Simulation summary

At the r2SCAN level, an O atom (neighbours Ga at 1.87 Å (which has 4 O), Ga at 1.88 Å (4 O), Zn at 1.99 Å (4 O); 3.12 Å from the defect) at interstitial H (charge -1; as H on metal; nearest metals Ga at 1.5 Å, Zn at 2.7 Å, Ga at 2.8 Å, Ga at 3.0 Å and In at 3.0 Å) in InGaZnO₄ (amorphous, low density, 5.24 g/cm³) (remark: such values missed their lab check; a learned potential made the glass; usually not the lowest form at this charge) shows a C_Q(¹⁷O) of 4.37 MHz and an electric field gradient asymmetry parameter of 0.61.